Simulation summary

CsKAuP (P2₁/m), at 1 GPa by r²SCAN (remark: doubtful) → mean electronic relative permittivity 6.339, long-wavelength refractive index (mean over directions) 2.518
ordered InAs₀.₂₅P₀.₂₅Sb₀.₅ (I-4), +2% axial strain in the [001] direction by HSE → volume 31.0 Å³/atom
Lu₄N₂S₂Se (C2/m), lattice parameters set to Y₄N₂S₂Se values by HSE → calculated smallest direct gap 2.668 eV
YAuSi (P6₃mc) by GGA-PBEsol → density of states within about 0.2 eV of the Fermi level 0.441 states/eV per atom
Y₂ZnPt₃ (R-3m), lattice parameters set to Y₂ZnNi₃ values by HISS → lowest optical phonon at the zone centre (negative if imaginary) 67.29 cm⁻¹
ordered Cd₀.₂Zn₀.₈Se₀.₈Te₀.₂ (Cm) by r²SCAN → mean distance from the Cd site to its 4 nearest neighbours 2.645 Å
RbRaF6 (Pm-3) by vdW-DF-cx → volume 17.5 Å³/atom
SrN₆ (Fddd), at 2.5 GPa by HSE → lowest optical phonon at the zone centre (negative if imaginary) 51.00 cm⁻¹
YIn2GaO6 (P-6m2) by PET-OMat-S (machine-learned potential) → volume 13.6 Å³/atom
Sn4SSe3 (Pmmm) by HSE → volume 26.5 Å³/atom
TaWSiC₃ (P3m1) by optB88-vdW → formation energy 0.12 eV/atom
Lu₂HfN₃ (P-3m1) by SevenNet-l3i5 (machine-learned potential) → volume 12.7 Å³/atom
PtCu₂Al (P4/mmm) by HSE → density of states within about 0.2 eV of the Fermi level 0.287 states/eV per atom, mean Fermi velocity 9.168 10⁵ m/s
LiRh₂In (Fm-3m) by vdW-DF-cx (remark: without LO-TO splitting) → highest zone-center phonon 372 cm-1
ordered Co₂Hf₀.₅Ti₀.₅Si₂ (Cmmm) by MACE-MPA-0 (machine-learned potential) → volume 13.3 Å³/atom
In2PBi (R3m) by HSE03 → calculated band gap 0.00 eV